Computed values

Compound, Case, Method, Remark, Result
the reaction Ru(C2H5)Cp(CO)2* → Ru(C2H5)Cp(CO)* + CO* on Ru(10-15) precovered with 11.8 H per nm², 1.69 nm² cell, harmonic transition-state theory on RPBE//rev-vdW-DF2, "the saddle has no imaginary mode on a rigid slab; may be too fast, as any rise to the separated fragments isn't counted", "log10(reaction probability per collision from the gas) at 300 °C, site blocking by the layer ignored -14.6"
reaction Mo(CH2CHCH2)Cp(CO)2* → Mo(CH2CHCH2)Cp(CO)* + CO* on Mo(321) precovered with 10.8 O per nm², slab area 1.67 × 10⁻¹⁴ cm² per cell, harmonic transition-state theory on optB88-vdW//rev-vdW-DF2, "the same calculation in rev-vdW-DF2 missed its lab check on clean surfaces' barriers; the barrier may be far too high, as the path may not begin at the reactant's lowest pose; the saddle has no imaginary mode on a rigid slab; may be too fast, as any rise to the separated fragments isn't counted", "log10(reaction probability per collision from the gas) at 300 °C, site blocking by the layer ignored -13.1"
surface reaction Si₃H₈* → SiH₃SiH₂SiH₂* + H* on the silicon-terminated (111) face of C54-phase TiSi₂ at an initial CH₃ coverage of 10.3 per nm², slab area 1.36 × 10⁻¹⁴ cm² per cell, harmonic transition-state theory on r2SCAN+rVV10//rev-vdW-DF2, "the same calculation in rev-vdW-DF2 missed its lab check on clean surfaces' barriers; the layer has a lower arrangement that the search missed; the surface itself rearranges; the layer rearranges into a lower form than its reference; may include a further rebuilding of the surface; the barrier may be too low, as DFT didn't follow the whole path", "log10(reaction probability per collision from the gas) at 300 °C, site blocking by the layer ignored -16.0"
H loss from adsorbed CH₃CH₂I to give CH₃CHI* and H* on Rh(111) after preadsorption of 1.9 C5H5 per nm², slab area 1.57 × 10⁻¹⁴ cm² per cell, harmonic transition-state theory on optB88-vdW//rev-vdW-DF2, "the same calculation in rev-vdW-DF2 missed its lab check on clean surfaces' barriers; any barrier to entering the layer is left out; only an estimate, as no saddle converged; may be too fast, as any rise to the separated fragments isn't counted; a reactant or product has no intact minimum; further bonds break past the saddle", "log10(reaction probability per collision from the gas) at 300 °C, site blocking by the layer ignored 0.0"
reaction Ir(C2H4)2(Cp)* → Ir(C2H4)2* + (Cp)* on Ir(111) precovered with 1.2 (Cp) per nm², slab area 1.61 × 10⁻¹⁴ cm² per cell, harmonic transition-state theory on rev-vdW-DF2, "this method missed its lab check on clean surfaces' barriers; any barrier to entering the layer is left out; DFT didn't follow the whole path; may be too fast, as any rise to the separated fragments isn't counted", "log10(reaction probability per collision from the gas) at 300 °C, site blocking by the layer ignored -6.0"
the reaction Ru(acac)2(CO)2* → Ru(acac)(CO)2* + acac* on Al-terminated RuAl(100) precovered with 4.3 C2H5 per nm², "1.61 nm² cell, acac: acetylacetonate", harmonic transition-state theory on RPBE//rev-vdW-DF2, "any barrier to entering the layer is left out; only an estimate, as no saddle converged; may be too fast, as any rise to the separated fragments isn't counted", "log10(reaction probability per collision from the gas) at 300 °C, site blocking by the layer ignored -34.3"
dissociation step Mo(PF₃)₆(a) → Mo(PF₃)₅(a) + PF₃(a) on the Si-terminated (101̄1) slab of hexagonal MoSi₂, -, harmonic transition-state theory on optB88-vdW//rev-vdW-DF2, the same calculation in rev-vdW-DF2 missed its lab check on barriers, log10 of the reaction probability per gas-surface collision at 300 °C -9.4